First-principles data

compound; space group; system; method; remark; result
reaction Rh(acac)3(g) + 9 HCOOH(g) → Rh(s) + 24 CO(g) + 39/2 H2(g); -; acac: acetylacetonate; r2SCAN+rVV10//rev-vdW-DF2; this method missed its lab check, putting depositions too far uphill; "reaction energy (electronic) 34.77 eV; free energy change of the reaction at 200 °C, 1 bar of each gas 7.00 eV; free energy change of the reaction at 300 °C, 1 bar of each gas 2.32 eV; free energy change of the reaction at 400 °C, 1 bar of each gas -2.38 eV"
freestanding Hf0.5Zr0.5O2 membrane with (011) faces and 5 cation layers, derived from the polar oIII polymorph (Pca2_1); -; P ∥ c, alternating Hf/Zr planes, unpassivated; r2SCAN+rVV10; "the same calculation in HSE06 missed its lab check; it may have no barrier to the lower form; only metastable; the k-mesh can miss a band edge"; "ionisation energy from the bulk band edge (polarisation's positive face) 5.61 eV; depth of the bulk valence band maximum below the vacuum level of the negative polar face 7.03 eV"
OH-terminated SiO2(101) (α-cristobalite, single silanols, 4.9 OH nm⁻²); -; "etch step (*O)2ZrF2 + HF(g) + H2O(g) → (*O)ZrF3···*OH + H2O(g) (HF adding across the Zr-O back bond, with H2O as the proton's relay; once the site has reacted with 1 HF; Zr in place of the reacting Si atom; the site also has a dative bond to *OH), cell area 1.63 nm²"; r2SCAN+rVV10; "not checked against measurements; the product is barely a minimum"; "final-state energy relative to the separated reactants (products still adsorbed) -1.69 eV; energy required to desorb the volatile reaction product 0.88 eV"
SnCl4 precursor or reactant on a fluorinated monoclinic HfO2(-111) surface with 18.3 fluorine atoms per nm²; -; coverage 0.76 × 10¹⁴ cm⁻², molecular state; r2SCAN+rVV10; the surface is metastable, as it has a lower form; "closest nonbonded contact between adsorbate Cl and surface Hf 3.69 Å; maximum adsorption-induced Sn–Cl bond length change 0.022 Å"
isolated system of one neutral potassium atom and one neutral barium atom; -; head-on approach along the lowest potential curve found, at the stated c.m. energy; scalar-relativistic MP2; not checked against measurements; "distance of closest approach at 1000 eV 0.607 Å; distance of closest approach at 3000 eV 0.4161 Å"
Hf0.5Zr0.5O2:Gd (6.25 cat%) in the monoclinic P21/c phase with compensating V_O on 1.56% of sites; -; Hf15Zr15Gd2O63 SQS supercell, one configuration, matched to the polar phase's (001) plane at -2% biaxial strain, own lowest-energy orientation; r2SCAN+rVV10; not checked against measurements; "shortest lattice parameter of the pseudocubic cell 4.957 Å; second-longest pseudocubic lattice parameter 5.163 Å; largest of the three pseudocubic cell lengths 5.391 Å"
Ti3SiC2; P63/mmc; W interstitial (W_i); RPBE on r2SCAN geometries; not checked against measurements; E_sol(W) vs. bulk W 2.65 eV
the aqueous equilibrium [Bi(H2O)8]³⁺ + C2H3O2⁻ ⇌ [Bi(C2H3O2)(H2O)6]²⁺ + 2 H2O; -; ligand, in any protonation state: acetate; r2SCAN-D4/SMD//B3LYP-D4 with no outer waters; "the same calculation in ωB97M-V/SMD missed its lab check; the method's mean absolute error on like measurements is 8.8 log units"; log10 of the stability constant at 25 °C 12.6